{"formula": "Na2HOBr", "sg": "P2_1/m", "case": "(010) face, 7.4-Å-thick slab", "xc": "HISS+SOC", "electron affinity (EA) [eV]": 1.62}
{"formula": "Ni2Y7TeSe", "sg": "Imm2", "xc": "SOGGA", "calculated band gap [eV]": 0.00}
{"formula": "pyrite-type PbO2", "sg": "Pa-3", "case": "In substituting for Pb, 1 in 8", "xc": "r2SCAN meta-GGA", "M_tot per cell [μ_B]": 1.031, "maximum local spin moment [μ_B]": 0.107}
{"formula": "GaAl5Sb6", "sg": "R3", "case": "neutral Al vacancy (site 1 of 3), 48-atom cell, from the pure elements", "xc": "r2SCAN meta-GGA", "energy of formation [eV]": 3.06}
{"formula": "B2 TlLi", "case": "(110) face, 12.1-Å-thick slab", "xc": "HISS", "work function φ [eV]": 3.66}
{"formula": "ScMo5", "sg": "Cmmm", "case": "(100) surface, 11.1 Å film", "xc": "DFT (PBEsol)", "DOS within ~0.2 eV of E_F [states/eV per atom]": 0.840}
{"formula": "Hf5CuZn4 intermetallic", "sg": "P4/mmm", "case": "(101) face, 9.5-Å-thick slab", "xc": "HSEsol", "DOS within ~0.2 eV of E_F [states/eV per atom]": 0.657}
{"formula": "barium indium oxide Ba2InO4", "sg": "I4/mmm", "case": "(100) face, 10.5-Å-thick slab", "xc": "DFT-LDA", "work function φ [eV]": 4.51}
{"formula": "RhSbSe4", "case": "substitutional P impurity at the Se site (P_Se) (next to 1 Rh and 2 Sb) in a sheet, 1-in-24 replacement", "xc": "HISS", "remark": "doubtful", "electron affinity (EA) [eV]": 5.45}
{"formula": "yttrium niobium carbide Y2Nb3C4", "sg": "C2/m", "xc": "r2SCAN+SOC", "calculated band gap [eV]": 0.00}
{"formula": "iridium silicide Ir2Si", "sg": "Pnma", "case": "substitutional Ru impurity at the Ir site (Ru_Ir) (site 1 of 2), 1-in-16 replacement", "xc": "r2SCAN meta-GGA", "ΔE_sub [eV]": -0.12}
{"formula": "Ca4Al6O13", "sg": "I-43m", "case": "H substituting for O (3-fold site), 1 in 26", "xc": "HSE06 hybrid DFT", "remark": "doubtful", "M_tot per cell [μ_B]": 0.000, "maximum local spin moment [μ_B]": 0.000}
{"formula": "calcium mercury oxide CaHgO2", "sg": "R-3m", "case": "(11-20) face, 7.1-Å-thick slab", "xc": "r2SCAN meta-GGA", "electron affinity (EA) [eV]": 2.29}
{"formula": "Heusler GaMnCo2", "case": "(110) face, 6.0-Å-thick slab", "xc": "r2SCAN meta-GGA", "net magnetic moment μ [μB per atom]": 1.41}
{"formula": "Bi2Te3-type indium(III) telluride", "case": "substitutional Mg impurity at the In site (Mg_In), 1-in-14 replacement", "xc": "r2SCAN+D3(BJ)", "ΔE_sub [eV]": -0.57}
{"formula": "yttrium tungsten nitride YWN3", "sg": "Ama2", "xc": "HSE06 hybrid DFT", "cell parameter a [Å]": 3.737, "b-axis lattice constant [Å]": 14.52, "c-axis lattice parameter [Å]": 5.422, "D_calc [g/cm³]": 7.105, "⟨d_NN⟩ [Å]": 1.940, "minimum distance between any two atoms [Å]": 1.785}
{"formula": "Zr5BSn3", "sg": "P6_3/mcm", "case": "substitutional In impurity at the Sn site (In_Sn), 1-in-12 replacement", "xc": "r2SCAN meta-GGA", "ΔE_sub [eV]": 0.69}
{"formula": "FeSr2O3Cl", "sg": "P4/nmm", "case": "substitutional N impurity at the O site (N_O) (next to 1 Fe), 8.33% N-doped", "xc": "r2SCAN meta-GGA", "cell parameter a [Å]": 3.934, "c-axis lattice parameter [Å]": 14.37, "mean nearest-neighbor distance d_NN of the dopant site [Å]": 1.760, "relative change in volume per atom [%]": -0.079}
{"formula": "PrBa2SbO6", "sg": "R-3", "case": "(10-10) face, 3.5-Å-thick slab", "xc": "r2SCAN meta-GGA", "ionisation energy [eV]": 2.42}
{"formula": "calcium indium antimonide Ca4InSb", "sg": "P4/mmm", "case": "substitutional Cd impurity at the Sb site (Cd_Sb), 1-in-4 replacement", "xc": "PET-MAD-S 1.6 (machine-learned potential)", "ΔE_sub [eV]": 3.20}
{"formula": "magnesium bismuth fluoride MgBi2F12", "sg": "P-1", "case": "substitutional O impurity at the F site (O_F) (site 4 of 6), 1-in-24 replacement", "xc": "r2SCAN+D3(BJ)", "ΔE_sub [eV]": 3.52}
{"formula": "cadmium mercury telluride Cd5Hg3Te8", "sg": "P-4", "xc": "DFT (PBEsol)", "E_form [eV per atom]": -0.29}
{"formula": "cobalt tin germanide Co2SnGe", "sg": "P2_1/c", "xc": "PET-OMat-S (machine-learned potential)", "bulk modulus B [GPa]": 128}
{"formula": "CdPbOCl2", "sg": "P2_1/c", "case": "(001) face, 8.9-Å-thick slab", "xc": "HSEsol", "ionisation energy [eV]": 7.47}
{"formula": "Ti2Si3C5", "sg": "Cm", "xc": "r2SCAN meta-GGA", "calculated band gap [eV]": 1.51}
{"formula": "HfVAu4 intermetallic", "sg": "P4/mmm", "xc": "PET-OMat-S (machine-learned potential)", "wavenumber of the lowest-lying optical phonon at the Brillouin zone centre (negative if imaginary) [cm^-1]": 60.77}
{"formula": "In8N3P2As3", "sg": "Pm", "case": "neutral N vacancy (site 2 of 3), 32-atom cell", "xc": "HSE06 hybrid DFT", "calculated occupied-unoccupied gap [eV]": 0.000}
{"formula": "Sr2Pd2Ga", "sg": "Immm", "xc": "DFT-LDA", "E_form [eV per atom]": -0.73}
{"formula": "scandium copper telluride Sc4CuTe", "sg": "P2_1/m", "xc": "r2SCAN meta-GGA", "cell parameter a [Å]": 5.754, "b-axis lattice constant [Å]": 6.027, "c-axis lattice parameter [Å]": 8.068}
{"formula": "Sr2Ni2Sn2N", "sg": "C2/m", "case": "(010) surface, 10.4 Å film", "xc": "r2SCAN meta-GGA", "calculated band gap [eV]": 0.00}
{"formula": "Ag8Zn2Ga intermetallic", "sg": "C2/m", "case": "(001) face, 12.2-Å-thick slab", "xc": "r2SCAN+SOC", "DOS within ~0.2 eV of E_F [states/eV per atom]": 0.343}
{"formula": "FeVMn4Ge2N2", "sg": "I422", "xc": "PET-OMat-S (machine-learned potential)", "V/N [Å3/atom]": 11.1}